{"compound": "alpha-Hf", "system": "palladium dissolved at low concentration", "method": "DFT-r2SCAN", "heat of solution of Pd on Hf's site [eV]": -0.40, "heat of solution of Pd on Hf's site at saturation [eV]": 1.14, "change of volume by one atom of Pd on Hf's site [Å³]": -9.5}